First-principles data

Q: What does DFT (r2SCAN) give for tungsten substituted on a Ti site at the CSL interface between C54-type TiSi2(001) and bcc Ta(110) (most stable site, one solute atom per 1.18 nm², matched at 6:15 surface cells, rotated by 10.7°, Ta strained by 1.6% and 0.2%, with a the shortest axis and c the longest) (remark: an idealized interface, with no sites tried inside the Ta)?
A: The closest W-Si separation at the solute atom is 2.55 Å, the closest W-Ta separation at the solute atom is 2.97 Å, the closest W-Ti separation at the solute atom is 3.07 Å, the Bader charge of the W solute is -0.07 e and the site volume of the W solute from Voronoi tessellation is 14.5 Å3.